Al3P2As in P3m1, biaxial ε∥ = -2.4%, (0001) plane / GFN1-xTB (tight binding) / elastic strain energy: 12.18 meV atom⁻¹ / mean in-plane normal stress in the tension-positive convention: -3.952 GPa
InSbTe3, isolated sheet, -1% uniaxial strain along the shortest lattice vector / PET-MAD-S 1.6 (machine-learned potential) (remark: doubtful: the cells may differ in a second way, such as a distortion that only some of them made, so their differences needn't come from the stated change) / elastic strain energy: -2.819 meV atom⁻¹ / 2D uniaxial stress σ (positive in tension): 0.594 N/m
Ti3CuAl2 intermetallic in P2/m, under +6.75% shear between [001] and [010] / EAM (force field) / elastic strain energy: 6.425 meV atom⁻¹ / shear component of the stress tensor: 1.793 GPa
SrEuAl8 intermetallic in Cmmm, biaxial ε∥ = -1.5%, (001) plane / PET-OMat-S (machine-learned potential) / elastic strain energy: 3.594 meV atom⁻¹ / mean in-plane normal stress in the tension-positive convention: -1.801 GPa
Mg2TiSiO6 in R3, under uniaxial strain of +3% in the [0001] direction / r2SCAN (remark: doubtful: it includes the strain energy of another functional's geometry) / elastic strain energy: 13.51 meV atom⁻¹
ZrAs in Fm-3m, +1% biaxial strain in the (001) plane / PBEsol (remark: doubtful) / elastic strain energy: 3.874 meV atom⁻¹
beta-Fe2PO5, under uniaxial strain of +1.6% in the [001] direction / MACE-MPA-0 (machine-learned potential) / elastic strain energy: 1.300 meV atom⁻¹ / σ (uniaxial, tension positive): 2.243 GPa
Mo2S3Se in P3m1, +3.6% shear strain between [11-20] and [0001] / PET-OMAD-S+D3(BJ) (machine-learned potential) / elastic strain energy: 1.608 meV atom⁻¹ / shear component of the stress tensor: 0.790 GPa
MoSSe in P63mc, +2.4% biaxial (0001) strain at constant perpendicular cell length / GFN1-xTB (tight binding) (remark: doubtful: it relaxed to a cell whose proportions differ from the given one's by over 8%) / elastic strain energy: 11.28 meV atom⁻¹ / mean in-plane normal stress in the tension-positive convention: 3.804 GPa
ordered MoS1.5Te0.5 in P3m1, -4.5% biaxial (0001) strain at constant perpendicular cell length / PBE+D3(BJ) / elastic strain energy: 68.43 meV atom⁻¹ / mean in-plane normal stress in the tension-positive convention: -14.10 GPa
tin lead germanide SnPbGe2 in P-4m2, biaxial ε∥ = -1.5%, (110) plane / PBEsol / elastic strain energy: 3.321 meV atom⁻¹ / mean in-plane normal stress in the tension-positive convention: -1.141 GPa
AlGaB4N6 in Pm, -2% biaxial strain in the (001) plane / r2SCAN / elastic strain energy: 13.52 meV atom⁻¹ / mean in-plane normal stress in the tension-positive convention: -14.49 GPa
CuTlSe2 in I-42d, -2.25% biaxial strain in the (110) plane / PBEsol / elastic strain energy: 7.500 meV atom⁻¹ / mean in-plane normal stress in the tension-positive convention: -2.091 GPa
anatase (titanium dioxide), under +4.5% shear between [100] and [001] / GFN1-xTB (tight binding) / elastic strain energy: 2.752 meV atom⁻¹ / shear component of the stress tensor: 2.038 GPa
In2AlAs3 in Pm, +1.2% uniaxial strain along [100] / MACE-MPA-0 (machine-learned potential) / elastic strain energy: 0.807 meV atom⁻¹ / σ (uniaxial, tension positive): 0.788 GPa
cadmium zinc sulfide CdZn5S6 in R3m, ε = +2% along [0001], all other strain components zero / MACE-MPA-0 (machine-learned potential) / elastic strain energy: 3.278 meV atom⁻¹ / σ (uniaxial, tension positive): 2.449 GPa
B20 cobalt monosilicide in P213, biaxial ε∥ = +3%, (001) plane / PET-MAD-S 1.6 (machine-learned potential) / elastic strain energy: 22.16 meV atom⁻¹ / mean in-plane normal stress in the tension-positive convention: 10.64 GPa
TiW3 intermetallic in C2/m, under uniaxial strain of +2% in the [010] direction / EAM (force field) / elastic strain energy: 6.634 meV atom⁻¹ / σ (uniaxial, tension positive): 6.544 GPa
barium zirconium tin oxide Ba4Zr3SnO12 in P4/mmm, biaxial ε∥ = -2%, (001) plane / MACE-MPA-0 (machine-learned potential) / elastic strain energy: 12.36 meV atom⁻¹ / mean in-plane normal stress in the tension-positive convention: -6.784 GPa
B2 nickel monoaluminide in Pm-3m, biaxial ε∥ = +0.8%, (111) plane / EAM (force field) / elastic strain energy: 1.594 meV atom⁻¹ / mean in-plane normal stress in the tension-positive convention: 2.766 GPa
ordered Mg0.75Zn0.25O in Imm2, under uniaxial strain of -1% in the [100] direction / rigid-ion Morse (force field) / elastic strain energy: 0.182 meV atom⁻¹ / σ (uniaxial, tension positive): -0.542 GPa
Co2PtNi2 intermetallic in R-3m, biaxial ε∥ = -0.8%, (0001) plane / PBEsol (remark: doubtful) / elastic strain energy: 2.653 meV atom⁻¹
KBi2 in Fd-3m, +3.6% biaxial strain in the (001) plane, other dimensions held / PBEsol (remark: doubtful: the k-mesh, or the interpolation on it, may be too coarse) / elastic strain energy: 17.21 meV atom⁻¹ / mean in-plane normal stress in the tension-positive convention: 2.063 GPa
zinc metastannate in C2/m, ε = +3% along [001], all other strain components zero / PW91 / elastic strain energy: 5.557 meV atom⁻¹ / σ (uniaxial, tension positive): 4.406 GPa